Within PET-OMAD-S (machine-learned potential), Zn4SSeTe2 (R3m) (remark: without LO-TO splitting) is found to have a highest Γ-point phonon frequency of 300 cm-1.
Cr2MoO9 (P-3m1) (on the lattice of W2MoO9) was studied in PBE, where its N(E) within ~0.4 eV of EF equals 0.588 states/eV per atom, its spin polarization near EF equals -30.29 % and its largest atomic spin magnetic moment equals 0.390 μB.
Within PBE, a sheet of ordered TiSe1.5S1.5 (same cell size and shape as Hf2Se3S3) (remark: without LO-TO splitting) is found to have a highest Γ-point phonon frequency of 547 cm-1.
Within HSE06, InGaPAs (Pmm2) is found to have a calculated lowest direct band-gap energy E_dir of 0.863 eV.
ordered Hf0.75Zr0.25O2 (P-4m2, no. 115) (biaxial ε∥ = +0.75%, (100) plane) was studied in PBE0@PBE, where its calculated lowest direct band-gap energy E_dir equals 7.111 eV.
Within PBEsol, Na2NbO6Ta (Pm, no. 6) (remark: doubtful) is found to have a hole effective mass (harmonic mean over directions) of 1.681 m_e.
PI3 (phosphorus(III) iodide) (R-3, no. 148) (at 2 GPa) was studied in rev-vdW-DF2, where its electron effective mass m* equals 0.34 m_e.
BiSb3Se6 (R3m) was studied in PET-OMat-S+D3(BJ) (machine-learned potential), where its volume per atom equals 27 Å³/atom.
HfO8Si2Ti (Immm, no. 71) was studied in PBE, where its theoretical density equals 5.741 g/cm³, its mean distance to the closest neighbouring atom equals 1.853 angstrom, its lattice constant a equals 5.772 angstrom, its b lattice parameter equals 6.337 angstrom, its unit-cell parameter c equals 6.492 angstrom and its mean bond length between the Si site and its 6 nearest neighbours equals 1.838 angstrom.
Within SevenNet-l3i5 (machine-learned potential), SnGe2S3 (P3m1) (remark: doubtful: it relaxed to a cell whose proportions differ from the given one's by over 8%) is found to have a wavenumber of the lowest-lying optical phonon at the Brillouin zone centre (negative if imaginary) of 42.78 cm-1.
Within PBEsol, Co4CrFeGe2 (R-3m, no. 166) (same cell size and shape as CrFeRh4Ge2) (remark: doubtful) is found to have a N(E) within ~0.2 eV of EF of 0.398 states/eV per atom and a spin polarization near EF of 87.29 %.
A sheet of Mo3SSe7W (under an in-plane biaxial strain of +1%) was studied in PBE (remark: doubtful), where its ionization energy equals 5.4 eV.